Simulation summary

We ran r2SCAN on an O atom (bonded to 2 In and 2 Ga; 3.97 Å from the defect) at an O vacancy (charge +2; the missing O was bonded to 3 In; nearest metals In at 2.3 Å, In at 2.5 Å, In at 2.7 Å, In at 3.2 Å and Ga at 3.5 Å) in amorphous InGaZnO4 (cooled at 270 K/ps) (remark: not checked against measurements; a learned potential made the glass; without the cell's charged background, about 0.2 eV higher per unit of positive charge; with the core hole its sign may differ) and found that its initial-state contribution to the O 1s binding energy shift from the average over O atoms in the defect-free film is 0.10 eV and its initial-state O 1s core-level shift (CLS) from the same atom's binding energy in the pristine structure is -0.26 eV.

We ran rev-vdW-DF2 on the band of the antisymmetric deformation of CH3 bonded to N (4 modes per cell) at the reacting site after the step O-H* + SiMe2(NMe2)2 → O-SiMe2(NMe2)* + HNMe2 on alpha-cristobalite SiO$_{2}$ (101) surface carrying 4.9 × 10¹⁴ single silanols/cm² (A$_{cell}$ = 1.6 nm²) (remark: such values missed their lab check in r2SCAN+rVV10; the product may have lower forms) and found that its harmonic vibrational frequency (intensity-weighted average) is 1452 1/cm.